DFT results

Q: What does HSE06-D3(BJ)//r2SCAN+rVV10 give for the reaction N-H* + butanal → N-(butanal·H)* on AlN(0001), with NH2 on three in four of the top Al atoms and NH3 on the rest (1.00 nm² cell) (remark: not checked against measurements; the polar slab has an unscreened field)?
A: The reaction energy (from the separated reactants to the adsorbed products) is -0.05 eV.

Q: What does rev-vdW-DF2//r2SCAN+rVV10 give for the reaction Ru(tmm)(CO)3 → Ru(tmm)(CO)2* + CO (Ru(tmm)(CO)3 = tricarbonyl(trimethylenemethane)ruthenium) at a full inhibitor layer of butyltrihydroxysilane (bound by Si(nBu)(OH)3 → SiC4H11O3* + H*; 2.8 per nm²) on methylated amorphous SiO2 (a model of SiOCH), with 2.8 Si-CH3 and 1.4 OH per nm² (1.45 nm² cell) (remark: not checked against measurements; a surface atom is drawn up, over an unknown barrier; one patch of a glass that a learned potential made; the slab may have a lower form)?
A: The reaction energy (from the separated reactants to the adsorbed products) is 1.42 eV and the reaction energy (from the separated reactants to the separated products) is 1.42 eV.

Task: estimate the optB88-vdW//rev-vdW-DF2 result for Al(N(CH₃)₂)(acac)* decomposition to Al(N(CH₃)₂)* + acac* over IrAl(110) (Al/Ir-terminated) (acac: acetylacetonate) (remark: this method puts whole depositions too far uphill).
Answer: reaction energy (each species adsorbed separately) 1.32 eV

Task: estimate the r2SCAN+rVV10 result for the etch step (*Ge)(*Si)GeCl2 + Cl2(g) → (*Ge)GeCl3 + *SiCl (Cl2 breaking the Ge-Si back bond; once the site has reacted with 1 Cl2) on Si₀.₅Ge₀.₅(100)(2×1) with two Cl per dimer (one on each atom) (at the Ge that starts bonded to Cl at 2.18, Cl at 2.27, Si at 2.44 and Ge at 2.52 Å, whose 2.44 Å bond breaks, 1.22 nm² cell) (remark: not checked against measurements; includes the strain of a crowded layer; one random arrangement of the alloy).
Answer: reaction energy (from the separated reactants to the product) -2.53 eV

Task: estimate the rev-vdW-DF2//r2SCAN+rVV10 result for the reaction [CHO2]* + MoCl5 → Cl* + [CHO2]MoCl4* at a full inhibitor layer of HCOOH (bound by HCOOH + OH* → CHO2* + H2O; 4.5 per nm²), less one molecule per cell, on amorphous Al₂O₃ with 7.2×10¹⁴ OH/cm² (supercell area of 1.11 nm²) (remark: not checked against measurements; one patch of a glass that a learned potential made; other bonds change too; the slab has a lower form).
Answer: reaction energy (from the separated reactants to the adsorbed products) -0.23 eV

Q: What does RPBE//rev-vdW-DF2 give for SiClN(CH₃)₂* → N(CH₃)₂* + SiCl* on Si-terminated C54-TiSi₂(111) (remark: not checked against measurements)?
A: The reaction energy (each species adsorbed separately) is 0.31 eV.

Q: What does optB88-vdW//rev-vdW-DF2 give for Cl atom transfer from adsorbed TaCl₂ to the Al-terminated Al₃Ta(110) surface, leaving TaCl* (remark: this method puts whole depositions too far uphill)?
A: The reaction energy (each species adsorbed separately) is 0.38 eV.

Task: estimate the HSE06-D3(BJ)//r2SCAN+rVV10 result for the reaction O-H* + Mo(PhEt)2 → O-Mo(PhEt)(PhEt·H)* (Mo(PhEt)2 = bis(ethylbenzene)molybdenum) on hydroxylated monoclinic ZrO2(-111), with 4.5 bridging OH per nm² (1.33 nm² cell) (remark: not checked against measurements).
Answer: reaction energy (from the separated reactants to the adsorbed products) -0.61 eV

Task: estimate the RPBE//rev-vdW-DF2 result for the reaction CH3NH* → CH2NH* + H* on Si/Ti-terminated Ti5Si3(0001) (remark: not checked against measurements; its magnetic state may differ from rev-vdW-DF2's; the program warned about an electronic state).
Answer: reaction energy (each species adsorbed separately) -0.72 eV

Q: What does RPBE//rev-vdW-DF2 give for the reaction RuF5* + H* → RuF4* + HF* on Al-terminated RuAl(100) (remark: this method puts whole depositions too far uphill)?
A: The reaction energy (each species adsorbed separately) is 0.05 eV.

Task: estimate the r2SCAN+rVV10//rev-vdW-DF2 result for H atom transfer from adsorbed SiH₃CH₃ to the Si-terminated CoSi₂(111) surface, leaving SiH₂CH₃* (remark: not checked against measurements).
Answer: reaction energy (each species adsorbed separately) -1.23 eV

Q: What does optB88-vdW//r2SCAN+rVV10 give for the reaction GaMe3 → GaMe2* + Me* (GaMe3 = trimethylgallium) at a full inhibitor layer of butanethiol (bound by BuSH → C4H9S* + ½ H2; 5.9 per nm²) on Mo (110), bare (supercell area of 1.54 nm²) (remark: not checked against measurements; the inhibitors move aside, over an unknown barrier)?
A: The reaction energy (from the separated reactants to the adsorbed products) is 1.56 eV.

Q: What does rev-vdW-DF2 give for the reaction W(CH3)2(CH)* → W(CH3)2* + CH* on W(110) (remark: this method puts whole depositions too far uphill)?
A: The reaction energy (each species adsorbed separately) is -0.48 eV.

Q: What does r2SCAN+rVV10//rev-vdW-DF2 give for the reaction NH2* + NH* → NH3* + N* on N/Ti-terminated TiN(100) (remark: not checked against measurements)?
A: The reaction energy (each species adsorbed separately) is 0.97 eV.

Task: estimate the r2SCAN+rVV10//rev-vdW-DF2 result for the transfer of one N(CH₃)₂ ligand from adsorbed Al(N(CH₃)₂)2(Me-amd) to the Al/Ni-terminated NiAl(110) surface to leave adsorbed Al(N(CH₃)₂)(Me-amd) (Me-amd: N,N'-dimethylacetamidinate) (remark: this method puts whole depositions too far uphill).
Answer: reaction energy (each species adsorbed separately) -0.02 eV

Q: What does RPBE//rev-vdW-DF2 give for the reaction Mo(cyclo[CCHCHCHCHCH])* → Mo* + cyclo[CCHCHCHCHCH]* on Mo/N-terminated β-Mo2N(001) (remark: this method puts whole depositions too far uphill)?
A: The reaction energy (each species adsorbed separately) is 0.61 eV.